Computed values

Q: What does r2SCAN on HSE06 geometries give for Lu on Hf's site next to interstitial Cu in monoclinic HfO2 (P21/c) (charge +1, spin 1/2, about C1 symmetry, nucleus: O with 1 Cu at 1.90 Å, 2 Hf at 2.13 to 2.15 Å and 1 Lu at 2.28 Å, 1.9 Å from the atom with the most spin) (remark: in a test radical the isotropic part was over 25% off the all-electron value)?
A: The isotropic ¹⁷O hyperfine coupling a is -34.6 MHz and the axial ¹⁷O hyperfine coupling b (A∥ = a + 2b) is -18.5 MHz.

Task: estimate the r2SCAN on HSE06 geometries result for a Zr_Al-Ca_Al pair in α-alumina (charge +1, spin 1/2, about C1 symmetry, nucleus: O with 4 Al at 1.87 to 2.19 Å and 1 O at 2.12 Å, with the most spin) (remark: in a test radical the isotropic part was over 25% off the all-electron value).
Answer: isotropic ¹⁷O hyperfine coupling a -78.4 MHz and axial ¹⁷O hyperfine coupling b (A∥ = a + 2b) -74.0 MHz